At the r²SCAN+rVV10 level, one H2 molecule in amorphous phase of Na2Si2O5 (remark: not checked against measurements; a learned potential made the glass; in some cells the top is approximate, as no saddle converged, or one of the path's saddles is unconfirmed, so the barrier may be too low, or a lower path may be missing) shows an overall permeation barrier along the optimal minimum-energy path (MEP) through the glass, referenced to the isolated gas species (5-cell median) of 0.61 eV, a zero-point-corrected permeation barrier (maximum along the most favorable pathway through the glass, referenced to the isolated gas-phase species, median of 5 simulation cells) of 0.75 eV, an overall diffusion barrier along the optimal minimum-energy path (MEP) through the glass, referenced to the lowest-energy site (5-cell median) of 0.74 eV and a ZPE-corrected diffusion barrier (highest point on the lowest-barrier path through the glass, relative to the most stable site, median of 5 cells) of 0.78 eV.
According to rev-vdW-DF2 on r²SCAN+rVV10 geometries, one Ar atom in amorphous phase of SnO2 (remark: not checked against measurements; a learned potential made the glass; in some cells a lower path may be missing, or what the saddle joins is unconfirmed, or the top is approximate, as no saddle converged) has an overall permeation barrier along the optimal minimum-energy path (MEP) through the glass, referenced to the isolated gas species (5-cell median) of 4.70 eV and an overall diffusion barrier along the optimal minimum-energy path (MEP) through the glass, referenced to the lowest-energy site (5-cell median) of 2.92 eV.
According to r²SCAN+rVV10, one He atom in amorphous phase of WO3 (remark: not checked against measurements; a learned potential made the glass; its cells are open ones, with large voids; in some cells the top is approximate, as no saddle converged, or the barrier is only a lower bound for its path, or a lower path may be missing) has an overall permeation barrier along the optimal minimum-energy path (MEP) through the glass, referenced to the isolated gas species (3-cell median) of -0.01 eV and a zero-point-corrected permeation barrier (maximum along the most favorable pathway through the glass, referenced to the isolated gas-phase species, median of 3 simulation cells) of -0.01 eV.
According to rev-vdW-DF2 on r²SCAN+rVV10 geometries, one H2 molecule in amorphous phase of La2Si2O7 (at one cell's bottleneck, in a ring of 2 La, 3 Si and 5 O atoms, centred 1.76 Å from the nearest atom of the undisturbed glass, closest contact H to O 1.96 Å) (remark: not checked against measurements; a learned potential made the glass; a structure isn't fully relaxed; the top is approximate, as no saddle converged) has an activation energy of permeability (peak of the lowest-barrier path across the glass, gas-phase reference) of 1.06 eV and a diffusion barrier (highest point on the lowest-barrier path through the glass, relative to the lowest-energy site) of 0.91 eV.
According to PBE0-D3(BJ) on r²SCAN+rVV10 geometries, one NO molecule in amorphous SiO2 with one OH group to six Si (modelled as Si36O75H6) (at one cell's bottleneck, centred 2.35 Å from the nearest atom of the undisturbed glass, closest contact N to O 2.58 Å) (remark: not checked against measurements; the glass is a bond-switching model; the search can miss sites where the gas takes an electron or reacts) has an activation energy of permeability (peak of the lowest-barrier path across the glass, gas-phase reference) of 0.21 eV and a diffusion barrier (highest point on the lowest-barrier path through the glass, relative to the lowest-energy site) of 0.53 eV.
At the rev-vdW-DF2 on r²SCAN+rVV10 geometries level, one Ar atom in Si52N56H16 model of Si-rich a-SiN:H with 13% hydrogen content (remark: not checked against measurements; the glass is a bond-switching model) shows an overall permeation barrier along the optimal minimum-energy path (MEP) through the glass, referenced to the isolated gas species (5-cell median) of 5.31 eV and an overall diffusion barrier along the optimal minimum-energy path (MEP) through the glass, referenced to the lowest-energy site (5-cell median) of 4.90 eV.
At the r²SCAN on r²SCAN+rVV10 geometries level, one Xe atom in amorphous SiO2 of ordinary density, built by bond switching (at one cell's bottleneck, in a ring of 7 Si and 7 O atoms, centred 2.19 Å from the nearest atom of the undisturbed glass, closest contact Xe to O 2.77 Å) (remark: not checked against measurements; the glass is a bond-switching model) shows an activation energy of permeability (peak of the lowest-barrier path across the glass, gas-phase reference) of 3.61 eV and a diffusion barrier (highest point on the lowest-barrier path through the glass, relative to the lowest-energy site) of 3.61 eV.
At the r²SCAN on r²SCAN+rVV10 geometries level, one CO2 molecule in amorphous phase of As2Se3 (at one cell's bottleneck, in a ring of 9 As and 8 Se atoms, centred 2.72 Å from the nearest atom of the undisturbed glass, closest contact O to As 2.80 Å) (remark: not checked against measurements; a learned potential made the glass; a lower path may be missing) shows an activation energy of permeability (peak of the lowest-barrier path across the glass, gas-phase reference) of 1.13 eV and a diffusion barrier (highest point on the lowest-barrier path through the glass, relative to the lowest-energy site) of 1.26 eV.
At the r²SCAN+rVV10 level, one triplet O2 molecule in amorphous phase of HfAl2O5 (remark: not checked against measurements; a learned potential made the glass; the search can miss sites where the gas takes an electron or reacts; for the intact gas, which may also react with the glass; in some cells the gas is partly an ion, which semilocal DFT favours, or the barrier is only a lower bound for its path, or a lower path may be missing, or some of the gas's spin passes to the glass, or one of the path's saddles is unconfirmed, so the barrier may be too low, or what the saddle joins is unconfirmed, or the top is approximate, as no saddle converged, or another electronic state may be lower) shows an overall permeation barrier along the optimal minimum-energy path (MEP) through the glass, referenced to the isolated gas species (5-cell median) of 3.46 eV, a zero-point-corrected permeation barrier (maximum along the most favorable pathway through the glass, referenced to the isolated gas-phase species, median of 5 simulation cells) of 3.51 eV, an overall diffusion barrier along the optimal minimum-energy path (MEP) through the glass, referenced to the lowest-energy site (5-cell median) of 2.84 eV and a ZPE-corrected diffusion barrier (highest point on the lowest-barrier path through the glass, relative to the most stable site, median of 5 cells) of 2.85 eV.
According to r²SCAN on r²SCAN+rVV10 geometries, one H2O molecule in amorphous phase of Nb2O5 (closest guest–host pair H···O at 1.69 Å, in one cell's bottleneck centred 1.68 Å from the nearest atom of the glass without the guest) (remark: not checked against measurements; a learned potential made the glass; bonds of the glass change; for the intact gas, which may also react with the glass; what the saddle joins is unconfirmed; the barrier is only a lower bound for its path; one of the path's saddles is unconfirmed, so the barrier may be too low; a lower path may be missing) has an activation energy of permeability (peak of the lowest-barrier path across the glass, gas-phase reference) of 0.91 eV.
According to rev-vdW-DF2 on r²SCAN+rVV10 geometries, one triplet O2 molecule in amorphous phase of GeO2 (at one cell's bottleneck, in a ring of 11 Ge and 11 O atoms, centred 1.84 Å from the nearest atom of the undisturbed glass, closest contact O to O 2.43 Å) (remark: not checked against measurements; a learned potential made the glass; the search can miss sites where the gas takes an electron or reacts; the barrier is only a lower bound for its path) has an activation energy of permeability (peak of the lowest-barrier path across the glass, gas-phase reference) of 1.25 eV and a diffusion barrier (highest point on the lowest-barrier path through the glass, relative to the lowest-energy site) of 1.46 eV.
According to r²SCAN on r²SCAN+rVV10 geometries, one N2 molecule in amorphous phase of MgAl2O4 (at one cell's bottleneck, in a ring of 5 Al, 1 Mg and 6 O atoms, centred 1.71 Å from the nearest atom of the undisturbed glass, closest contact N to O 2.21 Å) (remark: not checked against measurements; a learned potential made the glass; bonds of the glass change; the gas is partly an ion, which semilocal DFT favours; a lower path may be missing) has an activation energy of permeability (peak of the lowest-barrier path across the glass, gas-phase reference) of 4.00 eV and a diffusion barrier (highest point on the lowest-barrier path through the glass, relative to the lowest-energy site) of 3.02 eV.
According to r²SCAN+rVV10, one Kr atom in amorphous phase of Ta2O5 (at one cell's bottleneck, in a ring of 6 Ta and 6 O atoms, centred 1.97 Å from the nearest atom of the undisturbed glass, closest contact Kr to O 2.75 Å) (remark: not checked against measurements; a learned potential made the glass; bonds of the glass change) has an activation energy of permeability (peak of the lowest-barrier path across the glass, gas-phase reference) of 2.11 eV, a diffusion barrier (highest point on the lowest-barrier path through the glass, relative to the lowest-energy site) of 2.01 eV and a permeation-barrier zero-point correction ΔE_ZPE of 0.02 eV.
According to PBE0-D3(BJ) on r²SCAN+rVV10 geometries, one HF molecule in amorphous phase of GeS2 (remark: not checked against measurements; a learned potential made the glass) has an overall permeation barrier along the optimal minimum-energy path (MEP) through the glass, referenced to the isolated gas species (5-cell median) of -0.04 eV and an overall diffusion barrier along the optimal minimum-energy path (MEP) through the glass, referenced to the lowest-energy site (5-cell median) of 0.39 eV.
According to r²SCAN+rVV10, one NO molecule in methyl-terminated OSG (SiCOH) with Me/Si = 1.0 (Si22C22O33H66 cell) (closest guest–host pair O···H at 2.47 Å, in one cell's bottleneck centred 1.61 Å from the nearest atom of the glass without the guest) (remark: not checked against measurements; the glass is a bond-switching model; the search can miss sites where the gas takes an electron or reacts; what the saddle joins is unconfirmed; a lower path may be missing; the top is approximate, as no saddle converged) has an activation energy of permeability (peak of the lowest-barrier path across the glass, gas-phase reference) of 0.11 eV, a diffusion barrier (highest point on the lowest-barrier path through the glass, relative to the lowest-energy site) of 0.39 eV and a permeation-barrier zero-point correction ΔE_ZPE of 0.03 eV.